zirconium diselenide (ZrSe2), nanosheet, -1.2% uniaxial strain along the shortest lattice vector
functional: PBE
VBM depth below vacuum: 5.54 eV

zirconium disulfide (ZrS2), nanosheet
functional: PBEsol
VBM depth below vacuum: 6.37 eV

HfSSe, nanosheet
functional: rSCAN
remark: doubtful
VBM depth below vacuum: 6.09 eV

SnZrN2Cl2, nanosheet, +1% equibiaxial in-plane strain
functional: PBEsol
VBM depth below vacuum: 7.04 eV

antimony telluride (Sb2Te3), nanosheet, uniaxially strained in-plane by +4%, normal to a shortest lattice vector, remaining dimensions unchanged
functional: HSE06@PBE
VBM depth below vacuum: 4.96 eV

Ge2TeSe, nanosheet, +2% uniaxial strain along the shortest lattice vector
functional: rSCAN
remark: doubtful
VBM depth below vacuum: 4.68 eV

Bi2Te2Se, nanosheet
functional: PBE+D3
VBM depth below vacuum: 5.35 eV

GeBi2Te4, nanosheet, uniaxial strain of +2% parallel to the shortest primitive vector, no Poisson relaxation
functional: SCAN
remark: doubtful
VBM depth below vacuum: 4.83 eV

MoWO6, nanosheet, +1.5% equibiaxial in-plane strain
functional: PBEsol
remark: doubtful
VBM depth below vacuum: 8.27 eV

gallium telluride (GaTe), nanosheet, +1.2% equibiaxial in-plane strain
functional: LDA
VBM depth below vacuum: 5.48 eV

GeBiSbTe4, nanosheet, +2% equibiaxial in-plane strain
functional: WC
remark: doubtful
VBM depth below vacuum: 4.78 eV

aluminum chloride (AlCl3), nanosheet
functional: HSE06@PBE
VBM depth below vacuum: 8.97 eV

InGaSSe, sheet
functional: PBEsol
remark: doubtful
VBM depth below vacuum: 6.40 eV

PtSSe, nanosheet, +1% equibiaxial in-plane strain
functional: LDA
VBM depth below vacuum: 6.05 eV

Sc6SSe4Te4, nanosheet
functional: PBEsol0
VBM depth below vacuum: 6.35 eV

SnZrS4, nanosheet, +2.4% in-plane uniaxial strain perpendicular to the shortest lattice vector
functional: LDA
VBM depth below vacuum: 6.73 eV

MoSeTe, nanosheet
functional: PBE
VBM depth below vacuum: 4.98 eV

In2Sb2STe5, nanosheet
functional: PBE
remark: doubtful
VBM depth below vacuum: 5.40 eV

MoS2, sheet
functional: HSE03
VBM depth below vacuum: 6.20 eV

BiKCl4, nanosheet
functional: HSEsol
VBM depth below vacuum: 8.13 eV

ZnMgPI, nanosheet, uniaxially strained in-plane by +3%, normal to a shortest lattice vector, remaining dimensions unchanged
functional: PBE+D3(BJ)
remark: doubtful
VBM depth below vacuum: 3.30 eV

copper indium diselenide (CuInSe2), nanosheet
functional: PBEsol
VBM depth below vacuum: 5.27 eV

W2Se3S, nanosheet
functional: HSE06@PBE
remark: doubtful
VBM depth below vacuum: 5.54 eV

WS2, sheet, -1% biaxial strain in its plane
functional: PBEsol
VBM depth below vacuum: 5.58 eV